formula	case	functional	remark	result
O solute at the Σ5(210)[001] STGB in fcc Cu	Cu-site substitution, d = 1.0 Å from the GB plane, GB area per solute 0.86 nm²	r2SCAN	this method missed its lab check	segregation energy with respect to the interstitial solute in bulk Cu (negative if bound) -0.99 eV
Ru(0001)-(2×2) with 0.25 ML of O in hcp sites	C atom (bonded to 3 H and C) of intact adsorbed EtCOOH, adsorbed at a surface density of 0.99 × 10¹⁴ per cm²	r2SCAN+rVV10	-	internuclear distance of the carbon-hydrogen bond 1.09 angstrom; bond distance R(C–C) 1.52 angstrom; vertical position with respect to the top non-H surface atom prior to adsorption 3.0 angstrom